| Crystal | Symmetry | System | Functional | Remark | Result |
|---|---|---|---|---|---|
| the aqueous equilibrium [Pb(H2O)6]²⁺ + C2H3O2⁻ ⇌ [Pb(C2H3O2)(H2O)3]⁺ + 3 H2O | - | ligand, in any protonation state: acetate | ωB97M-V/SMD//B3LYP-D4 with 12 explicit outer waters | this method missed its lab check; the method's mean absolute error on like measurements is 1.8 log units | decadic logarithm of the complexation constant at 25 °C 2.5; standard reaction Gibbs energy at 25 °C -14.5 kJ mol⁻¹ |
| amorphous Si3N4 with surface densities of 4.3 NH2 and 4.3 NH per nm² | - | bis(ethylcyclopentadienyl)ruthenium adsorbed on a full inhibitor layer of butanoic acid (bound by nPrCOOH + NH2* → C4H7O2* + NH3; 4.3 per nm²), less one molecule per cell,, in-plane cell area 1.16 nm² | r2SCAN+rVV10 | one patch of a glass that a learned potential made; the slab has a lower form | interatomic distance of the closest molecule–inhibitor hydrogen–hydrogen pair 2.15 Å; z(Ru, precursor) − z(top heavy atom, undisturbed layer) 0.9 Å; q_Bader of the adsorbed molecule 0.02 e |
| 4H-SiC | P63mc | B in an interstitial position, 4H phase, +3 charge state, C_3v configuration | PBEsol at r2SCAN's lattice | - | mean separation of the defect's boron atom from 4 neighbouring carbon atoms 1.743 Å |
| aqueous cleavage of the Si-O bond of SiF-O at a corner of the cage Si4O6, whose other corners bear H (a cluster model of SiO2) by acid hydrolysis with H3O⁺ | - | 3 additional explicit water molecules, 1 M etchant, associative mechanism | LC-ωPBE-D3(BJ)/SMD//B3LYP-D4 | this method missed its lab check; probably too high, as the hydronium must stay beside the bond | free energy of adduct intermediate IM3 with respect to the isolated reactants at 25 °C 50.4 kJ mol⁻¹; fourth transition-state free energy with respect to infinitely separated reactants (silicon–oxygen bond cleavage, 25 °C) 55.2 kJ mol⁻¹; free energy of the product complex with respect to the isolated reactants at 25 °C -30.4 kJ mol⁻¹ |
| non-crystalline Al2O3 with 7.2 surface OH groups per square nanometer | - | reaction O-[C3H9Si]* + GaCl3 → O-GaCl2* + [C3H9Si]Cl at a full inhibitor layer of (dimethylamino)trimethylsilane (bound by SiMe3(NMe2) + H* → SiC3H9* + C2H7N; 2.7 per nm²), in-plane cell area 1.11 nm² | r2SCAN+rVV10 | not checked against measurements; one patch of a glass that a learned potential made; the slab has a lower form | transition-state level, with the zero of energy at the separated reactants 0.24 eV; ΔE‡ (from the adsorbed state) 1.57 eV; ΔE_r for forming the adsorbed products from the non-interacting reactants -0.08 eV; E(separated products) − E(separated reactants) 0.07 eV |
| bare Ru(0001) slab | - | reaction [C6H13S]* + HfCp(NMe2)3 → NMe2* + [C6H13S]Hf(C5H5)(NMe2)2 (HfCp(NMe2)3 = (cyclopentadienyl)tris(dimethylamido)hafnium) at a full inhibitor layer of hexanethiol (bound by HexSH → C6H13S* + ½ H2; 5.7 per nm²), in-plane cell area 1.57 nm², pressure of the gas 10 Pa | transition-state theory on optB88-vdW//r2SCAN+rVV10 | not checked against measurements; from a constrained structure, not a true saddle; the final products' energy is unknown; with estimated vibrations | log10 of net reaction events per site per second at 150 °C, disregarding competing reactions -115.4; log10 of net reaction events per site per second at 250 °C, disregarding competing reactions -94.7; log10 of net reaction events per site per second at 350 °C, disregarding competing reactions -80.6 |
| hexagonal La2O3 | P-3m1 | Y on La's site, in its lowest form at each charge | HSE06 | the supercell may bias an open shell's anisotropy; not checked against measurements | hydrostatic strain-induced shift in formation energy for charge state q = -1 at ΔV/V = -1.5%, with E_F at the valence band maximum -43 meV; hydrostatic strain-induced shift in formation energy for charge state q = -1 at ΔV/V = +1.5%, with E_F at the valence band maximum 30 meV; strain-induced shift in formation energy under -2% in-plane biaxial strain on (001), q = -1, E_F = E_VBM -67 meV; strain-induced shift in formation energy under +2% in-plane biaxial strain on (001), q = -1, E_F = E_VBM -85 meV; change in defect formation energy at -1% strain under uniaxial stress along [100] for charge state -1, most favorable orientation, Fermi level at the VBM -48 meV; change in defect formation energy at +1% strain under uniaxial stress along [100] for charge state -1, most favorable orientation, Fermi level at the VBM -32 meV |
| underdense amorphous InGaZnO4 of density 4.75 g/cm³ | - | O atom (bonded to 1 In, 1 Ga and 2 Zn at 1.84 to 2.25 Å), quenched structure 6, no defects | r2SCAN with semicore states | such values missed their lab check; a learned potential made the glass | oxygen-17 quadrupolar coupling C_Q -2.73 MHz |